otherwise H-saturated Si(001)(2×1), reaction SiH3Cl(g) → SiH3* + Cl* (dissociative adsorption; SiH3 goes to the Ge atom and Cl to the Si atom) at the two atoms of one dimer (bare Si and bare Ge), cell cross-section 2.36 nm² parallel to the surface
functional: ωB97M-V//r²SCAN+rVV10 with a CCSD(T) cluster correction
remark: not checked against measurements
adsorption energy of the reactant before it reacts (negative values mean binding): -0.46 eV
reaction energy from separated reactants to product: -2.25 eV

slab of Si(111) whose top-layer atoms are each capped with one H, etch step (*Si)GeBr3 + H2O(g) → *SiH + GeBr3(OH)(g) (H2O breaking the last Ge-Si back bond), computational cell spanning 1.15 nm² in the surface plane
functional: RPBE//r²SCAN+rVV10
remark: not checked against measurements
ΔE$_{ads}$ prior to reaction (< 0 when bound): 0.04 eV
energy of reaction for infinitely separated reactants and products: -0.07 eV
E(adsorbed products) − E(separated reactants): 0.12 eV
desorption energy E$_{des}$ of the volatile product: -0.19 eV

a-SiO$_2$ surface with OH coverage of 4.1 nm⁻², etch step (*O)3SiF + H2S(g) → (*O)2SiF(SH) + *OH (H2S breaking the Si-O back bond), fourfold-coordinated Si, initially 1.58 Å from F and 1.60/1.61/1.63 Å from its O neighbors, 1.63 Å bond dissociates, 1.45 nm² simulation cell
functional: HSE06-D3(BJ)//r²SCAN+rVV10 with a CCSD(T) cluster correction
remark: not checked against measurements; one patch of a glass that a learned potential made; one site of one small amorphous model; the reference surface relaxed to a lower form; the surface is metastable, as it has a lower form
ΔE$_{ads}$ prior to reaction (< 0 when bound): -0.45 eV
product energy relative to the separated reactants: -0.28 eV

amorphous HfO2 with 6.7 F per nm², etch step HCl(g) → Cl (on 1 Hf) + H (on 1 O) (HCl splitting its H-Cl bond, starting over Hf and O), 1.19 nm² cell
functional: ωB97M-V//r²SCAN+rVV10
remark: not checked against measurements; one patch of a glass that a learned potential made; the surface is metastable, as it has a lower form
ΔE$_{ads}$ before reaction (negative if bound): -0.56 eV
reaction energy relative to the separated reactants: -1.07 eV